First-principles data

an adlayer of NH3 on Ni-terminated δ-Ni2Si(100) (axes b < a < c) (1.05 nm² cell) was studied in RPBE//rev-vdW-DF2 (remark: not checked against measurements), where its coverage-averaged adsorption energy at 6.7/nm², per adsorbate, negative when stable equals -0.19 eV.

an ethylbenzene adlayer on Mo(110) (1.75 nm² cell, PhEt: ethylbenzene) was studied in optB88-vdW//rev-vdW-DF2 (remark: not checked against measurements; at best metastable in rev-vdW-DF2; a forced packing, past saturation), where its coverage-averaged adsorption energy at 3.4/nm², per adsorbate, negative when stable equals -1.31 eV.

a CO overlayer on the Si-terminated (011) face of IrSi (b < a < c axis setting) (1.57 nm² cell) was studied in optB88-vdW//rev-vdW-DF2 (remark: not checked against measurements; the surface itself rearranges; at best metastable in rev-vdW-DF2; a forced packing, past saturation), where its coverage-averaged adsorption energy at 15.3/nm², per adsorbate, negative when stable equals -0.36 eV.

an adsorbed layer of NO on Si-terminated Mo<sub>3</sub>Si(110) (1.35 nm² cell) was studied in rev-vdW-DF2 (remark: not checked against measurements; at best metastable in rev-vdW-DF2; a forced packing, past saturation; lies above a mixture of thinner and denser layers in rev-vdW-DF2; a structure isn't fully relaxed), where its coverage-averaged adsorption energy at 14.8/nm², per adsorbate, negative when stable equals -1.52 eV.

an adlayer of tmeda on Al/Ni-terminated NiAl(110) (1.64 nm² cell, tmeda: tetramethylethylenediamine) was studied in r²SCAN+rVV10//rev-vdW-DF2 (remark: not checked against measurements), where its coverage-averaged adsorption energy at 0.6/nm², per adsorbate, negative when stable equals -1.65 eV, its coverage-averaged adsorption energy at 1.2/nm², per adsorbate, negative when stable equals -1.48 eV, its coverage-averaged adsorption energy at 1.8/nm², per adsorbate, negative when stable equals -1.19 eV and its coverage-averaged adsorption energy at 2.4/nm², per adsorbate, negative when stable equals -1.07 eV.

an adlayer of tmeda on Ni/Si-terminated NiSi(010) (axes b < a < c) (1.16 nm² cell, tmeda: tetramethylethylenediamine) was studied in rev-vdW-DF2 (remark: not checked against measurements), where its coverage-averaged adsorption energy at 1.7/nm², per adsorbate, negative when stable equals -1.11 eV and its coverage-averaged adsorption energy at 2.6/nm², per adsorbate, negative when stable equals -1.02 eV.

Within optB88-vdW//rev-vdW-DF2, AlCl adsorbed on Cu(111) (0.9 nm² cell) (remark: not checked against measurements) is found to have a coverage-averaged adsorption energy at 1.1/nm², per adsorbate, negative when stable of -2.10 eV, a coverage-averaged adsorption energy at 6.7/nm², per adsorbate, negative when stable of -2.25 eV and a coverage-averaged adsorption energy at 10.0/nm², per adsorbate, negative when stable of -2.08 eV.

NH<sub>3</sub> adsorbed on Ir(111) (1.03 nm² cell) was studied in RPBE//rev-vdW-DF2 (remark: at best metastable in rev-vdW-DF2), where its coverage-averaged adsorption energy at 6.8/nm², per adsorbate, negative when stable equals -0.04 eV.

an adsorbed layer of CH<sub>3</sub> on Si-terminated Mo<sub>5</sub>Si<sub>3</sub>(110) (1.01 nm² cell) was studied in optB88-vdW//rev-vdW-DF2 (remark: not checked against measurements; the surface itself rearranges; at best metastable in rev-vdW-DF2; a forced packing, past saturation), where its coverage-averaged adsorption energy at 13.9/nm², per adsorbate, negative when stable equals -1.13 eV.

Within RPBE//rev-vdW-DF2, an adlayer of PF3 on Ru(0001) (1.02 nm² cell) is found to have a coverage-averaged adsorption energy at 1.0/nm², per adsorbate, negative when stable of -1.21 eV, a coverage-averaged adsorption energy at 2.0/nm², per adsorbate, negative when stable of -1.19 eV, a coverage-averaged adsorption energy at 2.9/nm², per adsorbate, negative when stable of -1.18 eV, a coverage-averaged adsorption energy at 3.9/nm², per adsorbate, negative when stable of -1.15 eV, a coverage-averaged adsorption energy at 4.9/nm², per adsorbate, negative when stable of -0.84 eV and a coverage-averaged adsorption energy at 5.9/nm², per adsorbate, negative when stable of -0.47 eV.

the CO* adlayer on TiSi(210) (Si termination, b < c < a) (0.97 nm² cell) was studied in r²SCAN+rVV10//rev-vdW-DF2 (remark: not checked against measurements; a forced packing, past saturation), where its coverage-averaged adsorption energy at 14.4/nm², per adsorbate, negative when stable equals -0.81 eV.

an adlayer of AlCl on Al/Ir-terminated IrAl(110) (1.02 nm² cell) was studied in rev-vdW-DF2 (remark: not checked against measurements; the surface itself rearranges; a forced packing, past saturation), where its coverage-averaged adsorption energy at 10.8/nm², per adsorbate, negative when stable equals -2.38 eV.